Computed values

Compound & Functional & Remark & Hopping rate per path in the second easiest direction at 25 °C [s⁻¹] & Hopping rate per path in the second easiest direction at 100 °C [s⁻¹] & Hopping rate per path in the second easiest direction at 250 °C [s⁻¹] & Hopping rate per path in the second easiest direction at 400 °C [s⁻¹] \\
\hline
B adatom on Cu(110) & transition-state theory on r2SCAN+rVV10 & this method missed its lab check on barriers; the adatom is metastable, as it's lower once it enters or rearranges the surface & 5.7e-15 & 1.7e-09 & 0.0029 & 8.4 \\